Calculated properties

NiPd, (001) surface slab, ~9 Å slab cut parallel to the {311} planes of the cubic parent structure
functional: DFT-LDA
net spin moment: 0.52 μB/atom

Cl<sub>6</sub>Cr<sub>2</sub>In [P-31m], (11-20) facet, slab thickness = 6.2 Å
functional: GGA-PBEsol
net spin moment: 0.78 μB/atom